Computed values

compound & space group & case & theory & remark & energy relative to the Pmm2 ordering [meV per atom] \\
\hline
PtPdS2 & Pmmm & Pmmm-ordered, unlike-pair fraction 67% & DFT-PBE & - & -0.159 \\
Ti2SrBaO6 & P4/mmm & - & DFT-HSE06 & doubtful: it includes the strain energy of another functional's geometry & 9.526 \\